First-principles data

When an O atom (bonded to 2 In and 2 Zn; 2.09 Å from the defect) at interstitial H (charge -1; as a hydroxyl; nearest metals Ga at 2.2 Å, Zn at 2.3 Å, In at 2.4 Å, In at 3.0 Å and In at 3.0 Å) in amorphous oxide with a metal composition of In:Ga:Zn = 2:1:1 is calculated with DFT (r2SCAN) (remark: such values missed their lab check; a learned potential made the glass; it may ionize in a larger cell; metals trap two of the electrons, and in HSE06 such forms are almost never as stable as charge +1; the sign means little, as η is near 1), the C_Q(¹⁷O) is 2.40 MHz and the EFG asymmetry parameter η is 0.90. When an O atom (bonded to 3 In and 1 Ga; 2.97 Å from the defect) at an O vacancy (charge +2; the missing O was bonded to 2 In and 1 Ga; nearest metals In at 2.2 Å, In at 2.2 Å, Ga at 2.9 Å, In at 3.1 Å and Ga at 3.2 Å) in amorphous In-Ga-O with In:Ga = 2:1 is calculated with LAK on r2SCAN geometries (remark: such values missed their lab check; a learned potential made the glass), the C_Q(¹⁷O) is -1.06 MHz. When an O atom (bonded to 2 Ga and 1 Zn; to 1 Ga and 2 Zn without the defect; 1.91 Å from the defect) at an O vacancy (charge +2; the missing O was bonded to 3 Ga; nearest metals Ga at 1.8 Å, Ga at 2.2 Å, Ga at 2.5 Å, Zn at 2.9 Å and Zn at 3.8 Å) in amorphous Ga-Zn oxide (Ga:Zn = 1:1) is calculated with HSE06 on r2SCAN geometries (remark: such values missed their lab check; a learned potential made the glass; includes a lasting rearrangement of the glass), the C_Q(¹⁷O) is 4.82 MHz. We ran LAK on r2SCAN geometries on an O atom (bonded to 1 Ga and 3 Zn at 1.82 to 2.10 Å) in amorphous Ga-Zn-O with Ga:Zn = 1:5 (pristine, quenched model 5) (remark: such values missed their lab check; a learned potential made the glass) and found that its C_Q(¹⁷O) is 3.46 MHz. We ran DFT (r2SCAN) on an O atom (bonded to 1 In and 2 Ga; 3.58 Å from the defect) at an O vacancy holding two H (charge +2; as one H on metal and a hydroxyl; the missing O was bonded to 3 In and 1 Ga; nearest metals In at 2.0 Å, In at 2.2 Å, Ga at 2.4 Å, In at 2.8 Å and In at 3.8 Å) in amorphous In-Ga-O with In:Ga = 1:1 (remark: such values missed their lab check; a learned potential made the glass) and found that its C_Q(¹⁷O) is 5.00 MHz and its EFG asymmetry parameter η is 0.46. When an O atom (bonded to 1 In, 1 Ga and 1 Zn; 3.43 Å from the defect) at an O vacancy with one H 4.4 Å away (charge -1; as H on metal; the missing O was bonded to 3 In; the metals nearest to the vacant site are In at 1.5 Å, In at 2.2 Å, Ga at 2.5 Å, In at 2.7 Å and In at 3.5 Å) in amorphous oxide with a metal composition of In:Ga:Zn = 3:1:2 is calculated with DFT (r2SCAN) (remark: such values missed their lab check; a learned potential made the glass; it may ionize in a larger cell; metals trap two of the electrons, and in HSE06 such forms are almost never as stable as charge +1; includes a lasting rearrangement of the glass), the C_Q(¹⁷O) is 3.05 MHz and the EFG asymmetry parameter η is 0.73. When an O atom (bonded to 3 Ga; to 4 Ga without the defect; 3.42 Å from the defect) at interstitial H (charge +1; as a hydroxyl; nearest metals Ga at 2.5 Å, Ga at 2.5 Å, Ga at 2.7 Å, Ga at 2.9 Å and Ga at 3.1 Å) in am-Ga2O3 is calculated with DFT (r2SCAN) (remark: such values missed their lab check; a learned potential made the glass), the C_Q(¹⁷O) is 5.52 MHz and the EFG asymmetry parameter η is 0.34. We ran r2SCAN with semicore states on an O atom (bonded to 1 Ga and 2 Zn at 1.85 to 1.95 Å) in amorphous oxide with a metal composition of In:Ga:Zn = 1:3:2 (pristine, quenched model 8) (remark: such values missed their lab check; a learned potential made the glass) and found that its C_Q(¹⁷O) is 4.49 MHz. When an O atom (bonded to 2 In and 2 Zn at 2.01 to 2.20 Å) in amorphous oxide with a metal composition of In:Ga:Zn = 1:4:1 (pristine, quenched model 8) is calculated with LAK on r2SCAN geometries (remark: such values missed their lab check; a learned potential made the glass), the C_Q(¹⁷O) is 1.92 MHz. When an O atom (bonded to 2 In and 1 Zn at 1.86 to 2.17 Å) in amorphous In-Zn oxide (In:Zn = 1:5) (defect-free, quenched sample 6) is calculated with LAK on r2SCAN geometries (remark: such values missed their lab check; a learned potential made the glass), the C_Q(¹⁷O) is 4.60 MHz. We ran LAK on r2SCAN geometries on an O atom (bonded to 1 Ga and 3 Zn; 3.51 Å from the defect) at interstitial H (charge +1; as a hydroxyl; nearest metals Ga at 2.4 Å, Zn at 2.4 Å, Zn at 2.5 Å, Zn at 2.9 Å and Zn at 3.0 Å) in amorphous Ga-Zn-O with Ga:Zn = 1:2 (remark: such values missed their lab check; a learned potential made the glass; includes a lasting rearrangement of the glass) and found that its C_Q(¹⁷O) is 2.12 MHz. When an O atom (bonded to 4 In at 2.19 to 2.39 Å) in amorphous In-Zn oxide (In:Zn = 2:1) (defect-free, quenched sample 3) is calculated with LAK on r2SCAN geometries (remark: such values missed their lab check; a learned potential made the glass), the C_Q(¹⁷O) is -2.92 MHz. When an O atom (bonded to 1 In and 3 Ga; 3.80 Å from the defect) at an O vacancy holding two H (charge 0; as two H on metals; the missing O was bonded to 2 Ga; nearest metals Ga at 1.7 Å, Ga at 1.9 Å, Ga at 2.6 Å, In at 3.4 Å and In at 3.5 Å) in amorphous In-Ga oxide (In:Ga = 1:2) is calculated with LAK on r2SCAN geometries (remark: such values missed their lab check; a learned potential made the glass; includes a lasting rearrangement of the glass), the C_Q(¹⁷O) is -1.76 MHz. When an O atom (bonded to 4 In; 3.42 Å from the defect) at an O vacancy with one H 2.6 Å away (charge -1; as H on metal; the missing O was bonded to 3 In; the metals nearest to the vacant site are In at 1.9 Å, In at 2.2 Å, In at 2.3 Å, In at 2.9 Å and Zn at 3.2 Å) in amorphous oxide with a metal composition of In:Ga:Zn = 10:1:1 is calculated with LAK on r2SCAN geometries (remark: such values missed their lab check; a learned potential made the glass; it may ionize in a larger cell; metals trap two of the electrons, and in HSE06 such forms are almost never as stable as charge +1), the C_Q(¹⁷O) is 2.51 MHz. When an O atom (of a hydroxyl; neighbours In at 2.28 Å (which has 6 O), In at 2.29 Å (6 O), In at 2.45 Å (6 O); H at 0.996 Å; 1.0 Å from the defect) at interstitial H (charge -1; as a hydroxyl; nearest metals In at 2.6 Å, In at 2.8 Å, In at 2.8 Å, In at 2.8 Å and In at 2.8 Å) in amorphous In-Zn-O with In:Zn = 5:1 is calculated with HSE06 on r2SCAN geometries (remark: such values missed their lab check; a learned potential made the glass; it may ionize in a larger cell; metals trap two of the electrons, and in HSE06 such forms are almost never as stable as charge +1; includes a lasting rearrangement of the glass), the C_Q(¹⁷O) is -3.27 MHz and the EFG asymmetry parameter η is 0.50. When an O atom (bonded to 1 In and 3 Zn; 3.54 Å from the defect) at interstitial H (charge +1; as a hydroxyl; nearest metals Zn at 2.4 Å, Zn at 2.5 Å, In at 2.6 Å, In at 2.7 Å and In at 2.7 Å) in amorphous In-Zn-O with In:Zn = 1:3 is calculated with HSE06 on r2SCAN geometries (remark: such values missed their lab check; a learned potential made the glass), the C_Q(¹⁷O) is -1.21 MHz.